DFT results

intermediate of the gas-phase abstraction MoO2I2 + SiH3 → MoO2I + SiH3I, doublet, with both the old and the new bonds, off the path
functional: ωB97X-D3(BJ)
molybdenum–iodine distance for the bond that the reaction cleaves: 2.73 Å
MBO(Mo–I) for the bond broken during the reaction: 0.59
Si–I distance (bond formed in the reaction): 2.49 Å
Mayer bond order of the Si–I bond formed in the reaction: 0.95

the gas-phase insertion MoO2I2 + SiCl2 → MoO2(SiCl2I)I
functional: ωB97X-D3(BJ)
Mo–I bond distance (reacting bond, first reactant): 2.57 Å
Mayer bond order of the reacting Mo-I bond in the first reactant: 1.12
q_Hirshfeld(Mo) in the first reactant: 0.75 e